Simulation summary

HSE06 hybrid DFT gives a neutral Ti-on-Nb antisite in TiNbWRu in Pmmm (32-atom cell, from the pure elements) (remark: doubtful: it includes the strain energy of another functional's geometry) an E_f of -0.07 eV. HSE06+D3(BJ) gives a neutral Te-on-S antisite (site 3 of 3) in Mo₃ReS₆Te₂ in Pmm2 (24-atom cell, from the pure elements) (remark: doubtful: it includes the strain energy of another functional's geometry) an E_f of 0.84 eV. r2SCAN meta-GGA predicts that a neutral O vacancy (4-fold site) in mercury pyroantimonate pyrochlore (44-atom cell, from the pure elements) has an E_f of 2.03 eV. BEEF-vdW gives a neutral Cu-on-W antisite (14-fold site) in WCu₄ in Pm (30-atom cell, Cu-rich) (remark: doubtful: it includes the strain energy of another functional's geometry) an E_f of 0.70 eV. r2SCAN+D3(BJ)+SOC predicts that a neutral Ru vacancy in Nb₂MoRu in Fm-3m (32-atom cell, from the pure elements) has an E_f of 3.39 eV. r2SCAN meta-GGA predicts that a neutral Cu-on-Al antisite in AgCuAl₆ in Fm-3m (32-atom cell, from the pure elements) has an E_f of -0.36 eV. HSE06+D3(BJ) predicts that a neutral native Zr interstitial in ordered ZrBr₂.₅Cl₀.₅ in Amm2 (32-atom cell, from the pure elements) (remark: doubtful: it includes the strain energy of another functional's geometry) has an E_f of 2.38 eV. HSE06 hybrid DFT gives a neutral Se vacancy (next to 4 Ni) in PdNi₅Se₈ in I-4m2 (28-atom cell, from the pure elements) (remark: doubtful: it includes the strain energy of another functional's geometry) an E_f of 1.24 eV. r2SCAN meta-GGA gives a neutral Y vacancy (site 2 of 2) in ordered YSc₀.₅In₀.₅N₂ in Pmm2 (32-atom cell, from the pure elements) an E_f of 9.17 eV. DFT (PBEsol) predicts that a neutral Bi vacancy in Sr₂HgPBi in P2₁/m (30-atom cell, from the pure elements) (remark: doubtful: it relaxed to a cell whose proportions differ from the given one's by over 8%) has an E_f of 1.57 eV. SevenNet-0+D3(BJ) (machine-learned potential) gives a neutral Zn vacancy in ordered Mg₀.₂₅Cd₀.₅Zn₀.₂₅Te in Pmm2 (32-atom cell, from the pure elements) an E_f of 1.29 eV. TM gives a neutral Al vacancy (site 2 of 2) in ordered Ga₀.₂₅Al₀.₇₅N in P-4m2 (32-atom cell, from the pure elements) (remark: doubtful: it includes the strain energy of another functional's geometry) an E_f of 8.35 eV.